According to PBEsol, a (0001) film of Ag₃Cu (thickness ≈ 9 Å, Mg substituted for the outermost Ag) has a work function of 4.17 eV.
According to r2SCAN, the (101) face of Mg₅Sc₄ [I4/mmm] (8.4 Å slab) has a work function of 3.46 eV.
At the AM05 level, the (110) face of HfZr₂Zn₃ [P4/mmm] (4.6 Å slab) (remark: doubtful: the cell's symmetry or starting geometry may have kept it from a lower structure) shows a work function of 3.49 eV.
According to r2SCAN, the (0001) face of BaMo₃Te₃ [P6₃/m] (6.8 Å slab) has a work function of 3.08 eV.
At the HISS level, a (100) film of HfRhSi (film thickness ~13 Å) shows a work function of 2.86 eV.
At the HSE06 level, a (100) film of BaIn₃Bi (thickness ≈ 7 Å, Al substituted for the outermost In) shows a work function of 3.37 eV.
According to HSE06, the (101) surface of Pt5PdZn4 [P4/mmm] (11.1 Å film) has a work function of 4.43 eV.
At the rVV10 level, a sheet of SnMoS₃Se [C2/m] (2L) shows a work function of 5.85 eV.
At the N12 level, a (010) film of Co₂Ni₃As₂ (film thickness ~11 Å, plane indexed on the ordered lattice, Ru replacing the outermost Co atoms) shows a work function of 4.12 eV.
At the PBEsol level, the (100) surface of LaNi2SnP [P4/nmm] (4.3 Å film) shows a work function of 3.93 eV.
According to PBEsol, a (100) film of zirconium monosulfide (thickness ≈ 9 Å, Te substituted for the outermost S) has a work function of 3.95 eV.
According to r2SCAN+D3(BJ), the (010) face of Ba₂Ag₂Sn [C2/c] (12.6 Å slab) (remark: doubtful) has a work function of 2.70 eV.
According to HSE06, the (010) face of TaNb₂ [Cmmm] (6.9 Å slab) has a work function of 4.87 eV.
At the r2SCAN+D3(BJ) level, the (110) surface of La8PtAu2 [C2/m] (5.0 Å film) shows a work function of 2.63 eV.
At the optB88-vdW level, the (101) face of La₅YAg₄ [P4/mmm] (11.0 Å slab) shows a work function of 3.57 eV.
At the PBEsol level, the (100) face of FeIrPt₆ [I4/mmm] (9.6 Å slab) shows a work function of 5.56 eV.